Simulation summary

When a C atom (in C2H6Si; bonded to 3 H and Si, and to Ta of the surface) of reacted SiMe3Cl (split into C2H6Si (on Ta), CH3 (on Ta) and Cl (on Ta)) on bare θ-TaN(0001), ending in Ta (θ = 1.12 nm⁻²) is calculated with r2SCAN+rVV10 (remark: the surface is metastable, as it has a lower form; other products may be lower), the min. C-H bond distance is 1.09 Å, the C-H bond length (max) is 1.13 Å, the d_C-Si is 1.91 Å, the C(adsorbate)-Ta(surface) bond distance is 2.62 Å and the Δz above the uppermost heavy atom of the adsorbate-free surface is 2.7 Å.
When a C atom (in C2H6Al; bonded to 3 H and Al, and to Mo of the surface) of the adsorbed product of the step AlHMe2 → AlMe2* + H* on bare (110)-oriented molybdenum surface (θ = 0.89 nm⁻²) is calculated with r2SCAN+rVV10 (remark: the product may have lower forms), the min. C-H bond distance is 1.09 Å, the C-H bond length (max) is 1.12 Å, the d_C-Al is 2.09 Å, the C(adsorbate)-Mo(surface) bond distance is 2.40 Å and the Δz above the uppermost heavy atom of the adsorbate-free surface is 2.6 Å.